Calculated properties

[PBE-D4] zeolitic SiO2 (framework type GME) at 250 K under a pressure of 1 bar, single-component CF4: heat of adsorption = 25.1 kJ/mol, barrier through the crystal = 2.24 RT
[r2SCAN-D4] AlPO4 with ATO topology at 320 K and 2.5 bar, single-component CF4: heat of adsorption = 33.3 kJ/mol